First-principles data

At the r2SCAN+U level, triclinic magnesium cobalt oxide MgCoO3 [P-1, triclinic] shows a magnetic moment of 0.0 μB per atom.
According to r2SCAN+rVV10, orthorhombic zinc gallium tin antimonide ZnGaSnSb3 [P2221, orthorhombic] has a calculated least direct gap of 0.26 eV.
According to r2SCAN, a (011)-oriented orthorhombic barium copper scandium sulfide BaCuScS3 surface [Cmcm, orthorhombic] has a surface energy of 0.6 J/m².
At the r2SCAN level, a (100)-oriented cubic titanium monocarbide surface shows a work function of 4.6 eV. Measurements on it find a work function of 3.8 eV ((100) face).
At the r2SCAN+rVV10 level, tetragonal MgGe2As2 [I41/amd, tetragonal] shows a calculated band gap of 0.0 eV.
According to r2SCAN+rVV10, orthorhombic magnesium tetraborate (MgB4O7) [Pmn21, orthorhombic] has a calculated band gap of 5.9 eV.
At the r2SCAN+U level, triclinic bismuth tungsten oxide Bi3WO7 [P1, triclinic] (remark: the magnetic order is undecided) shows a largest atomic moment of 0.41 μB, a magnetisation of 0.07 T and a lead of parallel spins over the best other order of 0.0 meV per magnetic atom.
According to r2SCAN+rVV10, orthorhombic beryllium nickel hafnium sulfide BeNiHfS4 [Pnma, orthorhombic] has a formation energy of -1.2 eV per atom.